{"compound": "L12 HfRh3", "method": "r2SCAN", "net spin moment [μB/atom]": 0.00}
{"compound": "Zr4Zn12H", "space_group": "C2/m, #12", "method": "r2SCAN", "net spin moment [μB/atom]": 0.00}
{"compound": "NiCuGe2", "space_group": "Pmma, #51", "method": "r2SCAN", "net spin moment [μB/atom]": 0.00}
{"compound": "TeO2 (tellurium dioxide)", "space_group": "I41/a, #88", "method": "PBEsol", "net spin moment [μB/atom]": 0.00}
{"compound": "Sc2Ti2O5Se2", "space_group": "I4/mmm, #139", "method": "r2SCAN", "net spin moment [μB/atom]": 0.00}
{"compound": "Si2Se3", "space_group": "R-3, #148", "method": "optB86b-vdW", "net spin moment [μB/atom]": 0.00}
{"compound": "BiSb", "space_group": "R-3c", "method": "r2SCAN+rVV10", "net spin moment [μB/atom]": 0.00}
{"compound": "KZr2O2N", "space_group": "P-3m1, #164", "method": "PBEsol", "net spin moment [μB/atom]": 0.00}
{"compound": "Li2PtGa", "space_group": "P63/mmc", "method": "r2SCAN", "net spin moment [μB/atom]": 0.00}
{"compound": "Ca2ZnGa", "space_group": "Pmc21, #26", "method": "r2SCAN", "net spin moment [μB/atom]": 0.00}
{"compound": "BaYAc2SbTe3", "space_group": "P4/mmm, #123", "method": "r2SCAN+rVV10", "net spin moment [μB/atom]": 0.00}
{"compound": "CsAl2Hf4N3", "space_group": "P-3, #147", "method": "r2SCAN+rVV10", "net spin moment [μB/atom]": 0.00}
{"compound": "MgTiPd2", "space_group": "Fm-3m, #225", "method": "r2SCAN", "net spin moment [μB/atom]": 0.00}
{"compound": "Y13Ir3O24", "space_group": "R-3, #148", "method": "HSE06", "net spin moment [μB/atom]": 0.00}
{"compound": "Re7MnB16", "space_group": "P-6m2, #187", "method": "r2SCAN", "net spin moment [μB/atom]": 0.00}
{"compound": "Cu10Al11SiO23(OH)", "space_group": "Pm, #6", "method": "r2SCAN+U+rVV10", "net spin moment [μB/atom]": 0.00}